DD-PBE0 on HSE06 geometries gives a Ge–Mg defect pair (Ge(Al)–Mg(Al)) in AlN (charge +1, spin 1/2, about Cs symmetry, nucleus: N with 4 Al at 1.89 to 1.90 Å, 2.9 Å from the atom with the most spin, mean of 2 alike) an a_iso(¹⁴N) of 2.38 MHz, a nitrogen-14 anisotropic hyperfine parameter (A∥ − a)/2 of 3.33 MHz, a ¹⁴N quadrupole coupling constant e²qQ/h of 0.40 MHz and an atomic spin population (Voronoi partitioning) of 0.059 electrons.